First-principles data

With PET-OMAD-S (machine-learned potential), we obtain for Na2CuSbS4 [I-42m] a lowest optical phonon at the zone centre (negative if imaginary) of 72.65 cm⁻¹.
Calculations on BaCaCu4Si4 (barium calcium copper silicide) [Cmmm] with MACE-MPA-0 (machine-learned potential) yield a lowest optical phonon at the zone centre (negative if imaginary) of 62.20 cm⁻¹.